Computed values

antiperovskite InNSc3, [110] axis strained by -3.6%, remaining dimensions unchanged by r²SCAN => lowest optical phonon at the zone centre (negative if imaginary) 155.1 cm⁻¹